## cobalt pyroborate (P-1), at T = 300 K
r2SCAN+U results
κph: 5.8 W/(m·K)
lattice thermal conductivity without isotope scattering: 5.9 W/(m·K)
lattice thermal conductivity of a polycrystal with 100 nm grains: 4.0 W/(m·K)
phonon thermal diffusivity Dph: 2.1 mm²/s
CV: 2.71 MJ/(m³ K)
anharmonic phonon linewidth as a percentage of phonon frequency (weighted by heat capacity): 2.4

## Ge3Te2Se (P3m1), at 300 K
r2SCAN+rVV10 results
third-order anharmonic force in classically sampled thermal configurations as a percent of the harmonic force: 21
four-phonon scattering as a percentage of all scattering of heat-carrying phonons: 12
percent of lattice heat conduction due to interband phonon tunneling: 10

## sphalerite-type cadmium selenide
r2SCAN results
mean static relative permittivity εs: 9.9
mean energy ⟨ħω⟩ of the polar phonon modes: 26 meV
average phonon energy: 15 meV
experiment: CdSe (hexagonal, P63mc): static permittivity 10.6 (298 K)

## BaCuPd2F8 (P-1)
r2SCAN and HSE06 results
ε_inf: 2.69
ionic part of the relative permittivity: 3.75
refractive index (RI): 1.64
birefringence Δn: 0.133
reflectivity below the band gap: 0.059
electronic dipole polarizability: 15.3 Å³ per formula unit

## Bi3O5 (P-1)
r2SCAN+SOC results
remark: The undoped crystal's own electrons and holes change the coefficient by 10 μV/K or more up to 10¹⁸ per cm³ at 900 K, and the second set's often at heavier doping and lower temperature too. Those values hang on the gap, and on giving electrons and holes the same relaxation time. r2SCAN usually makes a gap too narrow. HSE06 gives these bands a gap of 2.10 eV
intrinsic Seebeck coefficient at 900 K with DOS scattering: -508 μV/K

## ThRh2Si2 (I4/mmm)
r2SCAN results
√⟨u_c²⟩ of Th at 298 K: 0.067 Å
rms vibrational amplitude of thorium in a direction perpendicular to c at 298 K: 0.063 Å
√⟨u_c²⟩ of Rh at 298 K: 0.068 Å
rms vibrational amplitude of rhodium in a direction perpendicular to c at 298 K: 0.058 Å
√⟨u_c²⟩ of Si at 298 K: 0.067 Å
rms vibrational amplitude of silicon in a direction perpendicular to c at 298 K: 0.066 Å

## MnGa2WO8 (Cmmm)
r2SCAN+U and HSE06 results
highest LO frequency of the IR-active modes: 840 1/cm

## TlErS2 (R-3m), at T = 300 K
r2SCAN+rVV10 results
a-axis lattice thermal conductivity: 2.3 W/(m·K)
phonon thermal conductivity along b: 2.3 W/(m·K)
c-axis phonon thermal conductivity kph: 1.3 W/(m·K)

## NaPb2IO6 (P21/c), electrons
r2SCAN+SOC results
maximum S²σ/τ at 300 K for abs(S) ≥ 100 μV/K: 4.1 ×10¹⁰ W/(m K² s)

## Ba2WS5 (I4mm), p-type carriers
HSE06+SOC results
maximum S²σ/τ at 600 K for abs(S) ≥ 100 μV/K: 16 ×10¹⁰ W/(m K² s)

## HfZrSeS5 (Pm)
r2SCAN and r2SCAN+rVV10 results
remark: signs depend on the cell's orientation
Pockels coefficient r11: 7.09 pm/V
Pockels coefficient r33: 1.35 pm/V
Pockels coefficient r21: 0.66 pm/V
Pockels coefficient r62: 0.64 pm/V
Pockels coefficient r51: -0.57 pm/V
Pockels coefficient r13: -0.55 pm/V

## L10 FePd (P4/mmm)
r2SCAN results
Raman scattering efficiency S of the strongest mode: 0 ×10⁻⁹ per cm per sr
spectrally integrated Raman efficiency (all bands): 0 ×10⁻⁹ per cm per sr